Simulation summary

At the HSE06-D3(BJ)//r2SCAN+rVV10 level, the ligand transfer F* + Si(CH3)4 → CH3* + SiF(CH3)3, which hands CH3 to a top In atom (originally bonded to 3 O and 3 F) on fluorinated bixbyite In2O3(111), with 3.4 F per nm² (1.78 nm² cell) (remark: not checked against measurements) shows an adsorption energy E$_{ads}$ prior to reaction, with negative values for exothermic adsorption of -0.46 eV, a reaction energy ΔE = E(separated products) − E(separated reactants) of 0.29 eV, an energy of the adsorbed products relative to the separated reactants, before desorption of -0.40 eV and an energy to desorb the gaseous product of 0.70 eV.

At the r2SCAN with half a core hole level, an O atom (neighbours Ga at 1.85 Å (which has 4 O), Ga at 1.88 Å (5 O), Zn at 1.94 Å (4 O)) in a-InGaZnO$_4$ cooled at a rate of 3 × 10¹² K/s (quenched, defect-free, sample ID 1, 1 eV broadening applied, energy calibrant: measured ZnO peak) (remark: not checked against measurements; a learned potential made the glass) shows an absolute height of the 1st of 3 peaks in the oxygen K-edge absorption spectrum of 1.31 Mb, a maximum cross-section σ$_{max}$ of O K-edge absorption peak 2 of 3 of 0.99 Mb and a peak absorption cross section σ$_{peak}$ at the oxygen K edge (3rd peak out of 3) of 0.45 Mb.

According to PBE0-D3(BJ)//ωB97X-D3(BJ), the gas-phase dissociative ionization e⁻ + Nb(NEt2) → Nb⁺ + NEt2 + 2 e⁻ (remark: not checked against measurements; an atom's spin-orbit lowering may be too small) has a reaction threshold energy from thermochemistry at 0 K of 10.20 eV.

At the rev-vdW-DF2 level, atomic C adsorbed on Ni/Si-terminated NiSi(111) (remark: this method missed its lab check; the surface itself rearranges) shows a reaction energy of formation from gaseous CH$_4$ and gaseous H$_2$ of 1.96 eV.

At the DD-r2SCAN level, nitrogen at the oxygen position in sapphire (Al$_2$O$_3$) (lowest-energy structure taken separately for each charge) (remark: the spin is unsure; not checked against measurements) shows a lowest principal elastic dipole moment at charge +1 and E$_F$ = E$_v$ (positive sign: defect expands the lattice) of -0.8 eV, an intermediate principal component of the defect elastic dipole in charge state +1, Fermi energy at the valence-band maximum, positive for a defect that expands the host of 6.9 eV and a most positive principal value of the elastic dipole tensor for charge state +1, Fermi level pinned at the VBM (positive for an expansive defect) of 12.2 eV.

According to ωB97M-V//r2SCAN+rVV10, TiCl$_4$ adsorbed on hydroxylated wurtzite ZnO(10$\bar{1}$0), with 3.0 terminal OH, 3.0 bridging OH and 3.0 H$_2$O per nm² (undissociated, 0.75 molecules/nm²) (remark: not checked against measurements; partly dissociated, with a bond stretched by over 18%; a bond of the surface opens) has an electronic adsorption energy ΔE$_{ads}$, exothermic negative of -2.19 eV.

According to optB88-vdW//r2SCAN+rVV10, the reaction O-H* + MoO2Cl2 → O-MoO2Cl* + HCl at a full inhibitor layer of bis(dimethylamino)dimethylsilane (bound by SiMe2(NMe2)2 + H* → SiC4H12N* + C2H7N; 3.1 per nm²) on amorphous Ta2O5 with 4.7 OH per nm² (1.27 nm² cell) (remark: not checked against measurements; one patch of a glass that a learned potential made; the slab has a lower form) has a ΔE$_{rxn}$ (separated reactants → adsorbed products) of 0.39 eV.

At the LAK on r2SCAN geometries level, an In atom (neighbours O at 2.10, 2.12, 2.14, 2.22, 2.26 and 2.28 Å; nearest metal Ga at 2.93 Å; 4.94 Å from the defect) at an O vacancy (charge +1; the missing O was bonded to 3 In and 1 Zn; nearest metals In at 2.0 Å, In at 2.3 Å, Zn at 2.4 Å, In at 2.4 Å and Zn at 3.2 Å) in amorphous In-Ga-Zn oxide (In:Ga:Zn = 4:1:1) (remark: not checked against measurements; a learned potential made the glass; it may ionize in a larger cell; the isotropic part lacks core polarization; this form is never the stable one in HSE06) shows an isotropic hyperfine parameter a for In-115 of 85.0 MHz, a smallest-magnitude principal value of the ¹¹⁵In hyperfine tensor of 82.0 MHz, an intermediate-magnitude principal value of the ¹¹⁵In hyperfine tensor of 82.0 MHz and a principal value of A(¹¹⁵In) with the largest magnitude of 89.0 MHz.

At the RPBE on rescaled r2SCAN geometries level, an extra N atom in amorphous TiSi (in one cell, at the most stable site, with nearby atoms Si 1.80, Ti 2.06, Ti 2.07, Ti 2.19, Ti 2.19, Ti 2.35 Å away, without zero-point energy) (remark: not checked against measurements; a learned potential made the glass) shows a solution energy per atom at the most stable site relative to N$_2$ gas of -1.66 eV.

According to transition-state theory on rev-vdW-DF2//r2SCAN+rVV10, tricarbonyl(trimethylenemethane)ruthenium adsorbed on bare Ir(111) (1.02 nm² cell) (remark: this method missed its lab check on desorption; the adsorbed molecule has a nearly broken bond) has an Arrhenius desorption activation energy of the intact molecule at 250 °C of 2.95 eV, a common logarithm of k$_{des}$ in s⁻¹ for the molecularly adsorbed species leaving intact at 150 °C of -16.5, a common logarithm of k$_{des}$ in s⁻¹ for the molecularly adsorbed species leaving intact at 250 °C of -9.7, a common logarithm of k$_{des}$ in s⁻¹ for the molecularly adsorbed species leaving intact at 350 °C of -5.2 and a common logarithm of k$_{des}$ in s⁻¹ for the molecularly adsorbed species leaving intact at 450 °C of -1.9.

At the GGA-PBEsol level, the band of the O-H stretch of OH bonded to Hf (one mode per cell) at the reacting site after the step Hf-O-H* + HfCl4 → Hf-O-HfCl3* + HCl (earlier: HfCl4 binds at O-H and loses Cl as HCl, then H2O replaces the grafted group's Cl with OH, releasing HCl (three times)) on α-cristobalite SiO$_2$(101) slab bearing 4.9 single silanols (≡Si-OH) per square nanometer of surface (lateral cell size 1.6 nm²) (remark: not checked against measurements; the product may have lower forms) shows an IR intensity per cell with the field normal to the surface of 36 km/mol.

At the HISS level, a substitutional platinum atom in Ge (total magnetic moment 1 μB for q = -1 and 0 μB for q = -2) (remark: the spin is unsure; such values missed their lab check) shows a reorganisation energy λ for q = -1, starting at the q = -2 equilibrium geometry of 0.16 eV, a S$_{HR}$ in charge state -1, from the geometry of charge state -2 of 14, an effective phonon energy at charge -1, -1/-2 configuration coordinate of 11 meV, a reorganisation energy λ for q = -2, starting at the q = -1 equilibrium geometry of 0.13 eV, a S$_{HR}$ in charge state -2, from the geometry of charge state -1 of 14 and an effective phonon energy at charge -2, -1/-2 configuration coordinate of 10 meV.